With r2SCAN+rVV10, we obtain for a Pca2_1 ZrO2 (011) slab in vacuum (8 cation layers) (top and bottom surfaces each losing 3 O per 38 Å² cell and gaining 2 F per O lost, polar direction c) (remark: not checked against measurements) an average bond distance in metal layer 7 counting from the positively polarised surface of 2.149 angstrom and an average bond distance in metal layer 8 counting from the positively polarised surface of 2.062 angstrom.
With PBEsol (partly with r2SCAN force constants) + T-matrix and Boltzmann transport, we obtain for Ir_Al in wurtzite AlN in No. 186 (defects of charge +2 at 1×10²⁰ cm⁻³, no scattering by free electrons or holes, mean over crystal directions) (remark: the same calculation in r2SCAN missed its lab check on dopants that give free carriers; from a small supercell, whose images affect the defect strongly) a phonon thermal conductivity at 300 K with the defect's mass mismatch but unchanged force constants of 111 W/(m·K).
With r2SCAN, we obtain for an O atom (bonded to 2 In and 1 Ga at 1.82 to 2.13 Å) in amorphous In-Ga-Zn oxide (In:Ga:Zn = 3:1:2) (defect-free, quenched sample 3) (remark: such values missed their lab check; a learned potential made the glass) a NQCC C_Q for ¹⁷O of 4.68 MHz and an electric field gradient asymmetry parameter of 0.48.
Calculations on the reaction CCHCHCC(C)O* → CHCHCC(C)O* + C* on Ir(211) with rev-vdW-DF2 (remark: this method missed its lab check) yield an E_TS − E_IS, with the adsorbed reactant as initial state of 1.22 eV.
Calculations on Y_In in zinc blende InP (growth conditions chosen to minimise the dopant's formation energy, chemical potentials of -3.73 eV (Y) and -0.66 eV (In) referenced to the elements) with r2SCAN+rVV10 with HSE06 band edges (remark: not checked against measurements) yield a defect formation energy ΔH_D,q (q = 0, E_F = E_V) of 1.72 eV and a defect formation enthalpy with the Fermi energy at midgap of 1.72 eV.
With HSE06 on r2SCAN+rVV10 geometries, we obtain for the 180° domain wall on the (10-10) plane in wurtzite Al0.574Zn0.213Ti0.213N (zigzag IDB*, single disorder realization, 216 sites) (remark: not checked against measurements; the path didn't fully converge) an average activation energy per unit wall area for moving a flat domain wall by one step of 326 mJ/m².
With ωB97M-V//ωB97X-D3(BJ), we obtain for the Re⁺ + Br⁻ ion-pair channel in gas-phase electron–ReBr collisions (remark: not checked against measurements; a ground state's spin is unsure) a minimum energy thermochemically required for the reaction at 0 K of 7.05 eV.
Calculations on the CCC_ad → C2_ad + C_ad step on the Si-terminated PtSi(011) slab (bulk cell with b < a < c) with harmonic transition-state theory on r2SCAN+rVV10//rev-vdW-DF2 (remark: the same calculation in rev-vdW-DF2 missed its lab check on barriers; the barrier may be too low, as DFT didn't follow the whole path) yield a log10 of the reverse rate constant in s⁻¹ at 300 °C, per site at unit coverages of 4.8.